DFT results

Ti₂Ru₂IrRhAl₂ (I4mm) / DFT (PBEsol) / atomic volume 13.8 Å³/atom
In₂SeS (P6₃mc), 2D sheet, layer number N = 1 / PET-MAD-S 1.6+D3(BJ) (machine-learned potential) / ΔH_f -0.65 eV/atom
CoFe(010) surface (Cmmm), 15.9 Å thick / SevenNet-l3i5 (machine-learned potential) / surface energy γ 2.62 J/m²
In₂GeSiO₇ (Cm), V_O× (site 4 of 5), 33-atom simulation cell / DFT (PBEsol) / average outward breathing displacement of the defect's nearest neighbours -0.141 Å / largest displacement magnitude among host-lattice atoms 0.192 Å
MgCu₃S₂Se₂ (P3m1), Ga_Mg, site fraction 1/4 / DFT (PBEsol) / substitutional energy 0.35 eV
alpha-lead(II) oxide, 2D sheet, 2 monolayers / revPBE / CBM depth below vacuum 2.05 eV
HgMgZn₄S₄Se₂ (Cm) / PET-OMAD-S (machine-learned potential) / atomic volume 21.7 Å³/atom
SnPbSi₂O₈ (Pm) / rSCAN / effective mass of electrons 0.32 m0